crystal; space group; case; theory; remark; log10 of the phosphorus solubility (atoms per host atom) at 100 °C; log10 of the phosphorus solubility (atoms per host atom) at 400 °C; log10 of the phosphorus solubility (atoms per host atom) at 800 °C
Ni; Fm-3m; P trapped at a vacancy, ferromagnetic, vacancies in equilibrium, under 1 bar each of PH3 and H2, if no compound forms; r2SCAN on rescaled RPBE geometries; "not checked against measurements; this functional tends to overestimate metals' moments; beyond the dilute limit, so only a formal value"; 12.0; 7.4; 5.4